DFT results

Within DFT-PBE, orthorhombic MnB$_4$ [Pnnm] (non-spin-polarized) is found to have a lattice constant a of 4.631 Å, a lattice constant b of 5.355 Å, a lattice constant c of 2.921 Å, a density of 4.502 g/cm³ and a mean distance to the nearest neighbour of 1.777 Å. Experiment gives MnB4 (monoclinic) a density of 4.45 g/cm³ (theoretical density from lattice).
Cr2MoCN2 [Amm2] (external pressure of 6 GPa) was studied in DFT-PBEsol, where its lattice constant a equals 2.651 Å, its lattice constant b equals 2.728 Å, its lattice constant c equals 14.07 Å, its density equals 7.831 g/cm³, its mean distance to the nearest neighbour equals 2.037 Å and its shortest distance from N to its first shell of neighbours equals 2.024 Å.
rhombohedral Ga$_5$As$_4$Sb [R3m] was studied in DFT-PBE, where its lattice constant a equals 4.134 Å, its lattice constant c equals 50.64 Å, its density equals 5.118 g/cm³ and its mean distance to the nearest neighbour equals 2.504 Å.
rhombohedral ScGaAl$_2$O$_6$ [R3] (R3 site ordering, fraction of unlike pairs = 100%) was studied in DFT-PBEsol, where its lattice constant a equals 4.979 Å, its lattice constant c equals 13.24 Å, its density equals 4.637 g/cm³ and its mean distance to the nearest neighbour equals 1.899 Å.
Within DFT-PBEsol, tetragonal Ba$_2$PbTi$_3$O$_9$ [P4/mmm] is found to have a lattice constant a of 3.955 Å, a lattice constant c of 11.85 Å, a density of 6.894 g/cm³ and a mean distance to the nearest neighbour of 2.134 Å.
YSc [P-6m2] (-2.4% biaxial strain in the (0001) plane) was studied in DFT-PBEsol, where its lattice constant a equals 3.363 Å, its lattice constant c equals 5.402 Å, its density equals 4.200 g/cm³, its mean distance to the nearest neighbour equals 3.327 Å, its shortest distance from Y to its first shell of neighbours equals 3.327 Å and its longest distance from Y to its first shell of neighbours equals 3.363 Å.
SmCo4C [P6/mmm] was studied in DFT-PBE, where its lattice constant a equals 5.051 Å and its lattice constant c equals 6.686 Å.
Within r2SCAN+D3(BJ), Bi3SbTe6 [R3m] (-0.5% biaxial strain in the (0001) plane) is found to have a lattice constant a of 4.343 Å, a lattice constant c of 62.83 Å, a density of 7.349 g/cm³, a mean distance to the nearest neighbour of 3.075 Å, a shortest distance from Te to its first shell of neighbours of 3.009 Å and a longest distance from Te to its first shell of neighbours of 3.247 Å.